Calculated properties

[GGA-PBEsol] (0001) face of beta-Si3N4 carrying 6.0 NH2 sites and 6.0 NH sites per nm², band of the rock of NH2 bonded to two Si (one mode per cell) at the reacting site before the step N-MoF5* + N2H4 → N-MoF4(NHNH2)* + HF (earlier: MoF6 binds at N-H and loses F as HF; one surface proton had also moved), lateral cell size 1.5 nm² (remark: such values missed their lab check in r2SCAN+rVV10; less sure, as it couples to atoms that were held): harmonic vibrational wavenumber ν̃ = 819 cm-1
[PBE0-D3(BJ)//ωB97X-D3(BJ)] gas-phase BF2Cl fragmenting into BFCl and atomic fluorine (remark: not checked against measurements): energy required to break the bond at T = 0 K = 7.03 eV
[PBE0-D3(BJ)] gaseous [GaFCl2]2: dipole moment μ = 0.00 D, highest occupied molecular orbital (HOMO) energy = -9.69 eV, computed HOMO–LUMO gap = 7.47 eV, ZPE = 28.8 kJ/mol, S°(298 K) = 455 J/(mol K), harmonic vibrational frequency of the most intense IR band = 466 cm-1
[r²SCAN+rVV10] amorphous carbon-doped silicon oxide (SiCOH) with a methyl/Si molar ratio of two thirds (represented by Si27C18O45H54), reaction Si-O + NH3 → Si-NH2 + H-O of one molecule with one Si-O bond, for one 1.63 Å Si–O bond chosen for its low-energy transition state, attacked Si coordinated by 4 O, leaving O by 2 Si, Si–O–Si angle 126° (remark: this method missed its lab check on reaction energies; the glass is a bond-switching model): Gibbs energy of reaction Δ_rG (25 °C, all partial pressures 1 bar) = 0.58 eV, Gibbs energy of reaction Δ_rG (400 °C, all partial pressures 1 bar) = 1.16 eV, Gibbs energy of reaction Δ_rG (900 °C, all partial pressures 1 bar) = 1.88 eV
[optB88-vdW//rev-vdW-DF2] loss of one O atom from adsorbed CCO to the Ni(111) surface, leaving C2* and O* (remark: the same calculation in rev-vdW-DF2 missed its lab check): E_a from the adsorbed reactant = 2.36 eV
[HSE] HfSiO4 (I41/amd), P on Si's site, charge -2, spin 1/2, about C1 symmetry, nucleus: O with 2 Hf at 1.93 to 2.01 Å, 2.62 Å from the atom with the most spin (remark: this charge is never the stable one): PAW-sphere p spin population of the atom = 0.013 electrons
[RPBE on PBEsol geometries] Mo (Im-3m), Sb on Mo's site at the 1/2⟨111⟩ edge dislocation, Burgers vector 1/2⟨111⟩, line along ⟨112⟩, glide plane (110), one defect per 7.7 Å of line (remark: the same calculation in r2SCAN missed its lab check in other metals): E_b to the dislocation, positive if attractive = 1.21 eV
[r²SCAN molecular dynamics] Si(111):H (1 H per top Si) after H → F exchange at 2.6 sites/nm², recoil ejection of F from the surface, T = 0 K, cell area A = 1.15 nm², outward recoil ⊥ surface, outermost F bound to 1 surface Si (remark: not checked against measurements): estimated outward kinetic energy of the ejected F atom after a recoil of 6.659 eV = 0.17 eV, estimated outward kinetic energy of the ejected F atom after a recoil of 8.433 eV = 2.19 eV
[r²SCAN] fluorite CaF2, F self-interstitial adjacent to interstitial H, defect charge of 0: F Bader charge (one atom, 0.5 Å from the defect center) = -0.82 e, F Bader charge (one atom, 1.8 Å from the defect center) = -0.82 e, ⟨q_Bader⟩ over 3 F atoms at 2.3 Å from the defect centre = -0.84 e, ⟨q_Bader⟩ over 3 Ca atoms at 2.6 Å from the defect centre = 1.69 e, ⟨q_Bader⟩ over 3 F atoms at 2.7 Å from the defect centre = -0.84 e, F Bader charge (one atom, 2.9 Å from the defect center) = -0.84 e
[harmonic transition-state theory on r²SCAN+rVV10//rev-vdW-DF2] loss of one H atom from adsorbed CH3C(CH2)CH3 to the W(110) surface, leaving CH3C(CH2)CH2* and H* (remark: the same calculation in rev-vdW-DF2 missed its lab check on barriers): log₁₀ of the forward rate constant k_f (s⁻¹) at 200 °C = 8.5, log₁₀ of the forward rate constant k_f (s⁻¹) at 300 °C = 9.4, log₁₀ of the forward rate constant k_f (s⁻¹) at 400 °C = 10.0, log10 of the reverse reaction rate per site in s⁻¹ at unit coverages and 300 °C = -1.1, log10 of the reactive sticking coefficient at 300 °C = 0.0
[ωB97M-V/C-PCM//B3LYP-D4] aqueous cleavage of the Ge-S bond of Ge(OH)3-SGeH3 (a cluster model of sulfur-passivated germanium) by HF2⁻, with 3 extra explicit water molecules and 1 M etchant, via an associative route (remark: this method missed its lab check; the change with temperature is unreliable): decadic logarithm of the Eyring–Polanyi rate per bond in s⁻¹ at 80 °C with etchant at 1 mol dm⁻³ = 3.8
[PBEsol + Boltzmann transport] hcp Ru(10-10) capped with a thin melt-quenched SiC layer, overlayer: 43 atoms/nm², samples averaged: 2, as-cut top interlayer distance: 0.78 Å, surface cell: 92 Å² (remark: the same calculation in r2SCAN missed its lab check; a learned potential made the layer): diffuse scattering fraction 1 - p (0 for specular scattering) = 0.723, one surface's contribution to (ρ − ρ_0)d in a thick film, averaged over all current directions = 4.91 μΩ cm nm, Δρ·d per surface, thick-film limit, I ∥ [1-210] = 6.52 μΩ cm nm, Δρ·d per surface, thick-film limit, I ∥ [0001] = 3.30 μΩ cm nm
[RPBE//r²SCAN+rVV10] HCl-treated amorphous InGaZnO4 (bare before treatment, 6.0 HCl/nm² adsorbed), reaction HCl(g) → HCl(surface, split or whole), lateral cell area of 1.16 nm² (remark: not checked against measurements; a rebuilt layer, which a real surface needn't reach; one patch of a glass that a learned potential made): average reaction energy from zero to this coverage = -1.22 eV, average reaction energy from 3.4 per nm² to this coverage = -0.82 eV
[r²SCAN+rVV10] hydroxylated α-cristobalite SiO2(101) (single silanols, 4.9 OH/nm²), band of the Si-O stretch of OH bonded to Si (mixed with the motion of the slab's own bonds; the higher in wavenumber of 2 such; one mode per cell) at the reacting site after the step Hf-O-H* + ZrCl4 → Hf-O-ZrCl3* + HCl (earlier: HfCl4 binds at O-H and loses Cl as HCl, then H2O replaces the grafted group's Cl with OH, releasing HCl (three times)), lateral cell size 1.6 nm² (remark: such values missed their lab check in r2SCAN+rVV10; the product may have lower forms): harmonic vibrational wavenumber ν̃ = 975 cm-1, harmonic wavenumber after deuteration (H → D) = 948 cm-1
[CCSD(T)//ωB97X-D3(BJ)] the gas-phase dissociative electron attachment e⁻ + GaMe(vinyl) → GaMe + C2H3⁻ (remark: not checked against measurements): thermochemical onset at 0 K = 1.07 eV
[transition-state theory on rev-vdW-DF2//r²SCAN+rVV10] bare (100) face of TiN, reaction Ru(chd)(CO)3 → C9H7O3Ru* + H* (by C-H scission, on the surface's metal atoms; Ru(chd)(CO)3 = tricarbonyl(1,3-cyclohexadiene)ruthenium) at a full inhibitor layer of butanal (bound by butanal → C4H7O* + ½ H2; 5.6 per nm²), less one molecule per cell,, surface cell area 1.78 nm², p = 10 Pa (remark: not checked against measurements; its electronic state is in doubt; with estimated vibrations): Arrhenius activation energy for reaction from the adsorbed state (250 °C) = 2.19 eV, log10[k(250 °C)/s⁻¹] for the adsorbed precursor state reacting = -8.8, log10 γ (γ = reaction probability per collision) at 250 °C = -23.5